Calculated properties

When Br2CLa2 (space group R-3m, rhombohedral) is calculated with r²SCAN+rVV10, the lowest Γ-point optical vibrational wavenumber is -111 1/cm and the highest Γ-point phonon frequency including LO–TO splitting is 473 1/cm.
We ran r²SCAN+rVV10 on Na2Sb2Th (space group P-3m1, trigonal) and found that its lowest Γ-point optical vibrational wavenumber is 94 1/cm, its highest Γ-point phonon frequency including LO–TO splitting is 188 1/cm and its average frequency ω_avg of the polar lattice vibrations is 106 1/cm.
We ran r²SCAN+rVV10 on AuO3V (space group C2/m, monoclinic) and found that its lowest Γ-point optical vibrational wavenumber is 53 1/cm and its highest Γ-point phonon frequency including LO–TO splitting is 955 1/cm.
When HfS3Se3Zr (space group Pm, monoclinic) is calculated with r²SCAN+rVV10, the lowest Γ-point optical vibrational wavenumber is 39 1/cm and the highest Γ-point phonon frequency including LO–TO splitting is 415 1/cm.
We ran r²SCAN+rVV10 on skutterudite Ir2Sn3Te3 and found that its lowest Γ-point optical vibrational wavenumber is 51 1/cm and its highest Γ-point phonon frequency including LO–TO splitting is 236 1/cm.
When N2SrTi (space group P4/nmm, tetragonal) is calculated with r²SCAN+rVV10, the lowest Γ-point optical vibrational wavenumber is 114 1/cm, the highest Γ-point phonon frequency including LO–TO splitting is 854 1/cm and the average frequency ω_avg of the polar lattice vibrations is 198 1/cm.
We ran r²SCAN+rVV10 on Mg(ClO2)2 (space group C2/c) and found that its lowest Γ-point optical vibrational wavenumber is 69 1/cm and its highest Γ-point phonon frequency including LO–TO splitting is 1005 1/cm.
We ran r²SCAN+rVV10 on strontium metaborate (SrB2O4) (space group R-3, rhombohedral) and found that its lowest Γ-point optical vibrational wavenumber is 62 1/cm and its highest Γ-point phonon frequency including LO–TO splitting is 1573 1/cm.
We ran PBEsol on CNaO2Zr2 (space group P-3m1, trigonal) and found that its lowest Γ-point optical vibrational wavenumber is 147 1/cm and its maximum zone-center phonon frequency without the nonanalytic correction is 644 1/cm.
We ran r²SCAN+rVV10 on IrICl2 (space group C2/m) and found that its lowest Γ-point optical vibrational wavenumber is 68 1/cm and its highest Γ-point phonon frequency including LO–TO splitting is 317 1/cm.
We ran r²SCAN+rVV10 on NSTa (space group Pmmn, orthorhombic) and found that its lowest Γ-point optical vibrational wavenumber is 61 1/cm, its highest Γ-point phonon frequency including LO–TO splitting is 755 1/cm and its average frequency ω_avg of the polar lattice vibrations is 160 1/cm.
We ran r²SCAN+rVV10 on potassium fluoroborate (KBF4) (space group F-43m, cubic) and found that its lowest Γ-point optical vibrational wavenumber is -85 1/cm and its highest Γ-point phonon frequency including LO–TO splitting is 1160 1/cm.
When BeTe4Zn3 (space group I-42m, tetragonal) is calculated with r²SCAN+rVV10, the lowest Γ-point optical vibrational wavenumber is 62 1/cm and the highest Γ-point phonon frequency including LO–TO splitting is 448 1/cm.
When Cs2LiSbS4 (space group I-42m) is calculated with r²SCAN+rVV10, the lowest Γ-point optical vibrational wavenumber is 37 1/cm, the highest Γ-point phonon frequency including LO–TO splitting is 395 1/cm and the average frequency ω_avg of the polar lattice vibrations is 71 1/cm.
We ran r²SCAN+rVV10 on CaMg2Sb2 (space group P-3m1, trigonal) and found that its lowest Γ-point optical vibrational wavenumber is 81 1/cm, its highest Γ-point phonon frequency including LO–TO splitting is 265 1/cm and its average frequency ω_avg of the polar lattice vibrations is 170 1/cm.
When BaNa2P2Rb2 (space group R-3m, rhombohedral) is calculated with r²SCAN+rVV10, the lowest Γ-point optical vibrational wavenumber is 55 1/cm and the highest Γ-point phonon frequency including LO–TO splitting is 260 1/cm.
When zinc-blende magnesium sulfide is calculated with r²SCAN+rVV10, the lowest Γ-point optical vibrational wavenumber is 340 1/cm, the highest Γ-point phonon frequency including LO–TO splitting is 437 1/cm and the average frequency ω_avg of the polar lattice vibrations is 340 1/cm.
We ran PBEsol on GaIr3SiY (space group C2/m, monoclinic) and found that its lowest Γ-point optical vibrational wavenumber is 48 1/cm, its maximum zone-center phonon frequency without the nonanalytic correction is 478 1/cm and its frequency ω for in-phase motion of yttrium and its periodic copies is 113 1/cm.
When LiSrBi (space group Pnma) is calculated with r²SCAN+rVV10, the lowest Γ-point optical vibrational wavenumber is 51 1/cm, the highest Γ-point phonon frequency including LO–TO splitting is 332 1/cm and the average frequency ω_avg of the polar lattice vibrations is 101 1/cm.
We ran r²SCAN+rVV10 on B2Cs2HfO6 (space group R-3m, rhombohedral) and found that its lowest Γ-point optical vibrational wavenumber is 80 1/cm and its highest Γ-point phonon frequency including LO–TO splitting is 1344 1/cm.
When LiNSr (space group P42/mmc, tetragonal) is calculated with r²SCAN+rVV10, the lowest Γ-point optical vibrational wavenumber is 120 1/cm, the highest Γ-point phonon frequency including LO–TO splitting is 656 1/cm and the average frequency ω_avg of the polar lattice vibrations is 286 1/cm.
We ran r²SCAN+rVV10 on FHfN (space group R-3m, rhombohedral) and found that its lowest Γ-point optical vibrational wavenumber is 118 1/cm, its highest Γ-point phonon frequency including LO–TO splitting is 748 1/cm and its lowest principal static relative permittivity is 17.36.
We ran r²SCAN+D4 on Cl2O3Sb2Zn (space group R32, rhombohedral) and found that its lowest Γ-point optical vibrational wavenumber is 74 1/cm, its highest Γ-point phonon frequency including LO–TO splitting is 754 1/cm and its lowest principal static relative permittivity is 5.76.
When Al2S4Te (space group P42/mnm, tetragonal) is calculated with r²SCAN+rVV10, the lowest Γ-point optical vibrational wavenumber is 63 1/cm and the highest Γ-point phonon frequency including LO–TO splitting is 519 1/cm.